When a nearest-neighbor O_i–N_Ge pair in germanium (total spin moment of 0 μB in the +1 charge state and 1 μB in the 0 charge state) is calculated with DFT-r2SCAN (remark: depends on the cell's size; such values missed their lab check), the relaxation energy (charge +1, from the geometry of charge 0) is 0.29 eV, the Huang Rhys factor (charge +1, from the geometry of charge 0) is 16, the effective phonon energy (charge +1, along the +1/0 configuration coordinate) is 18 meV, the relaxation energy (charge 0, from the geometry of charge +1) is 0.12 eV, the Huang Rhys factor (charge 0, from the geometry of charge +1) is 12 and the effective phonon energy (charge 0, along the +1/0 configuration coordinate) is 11 meV.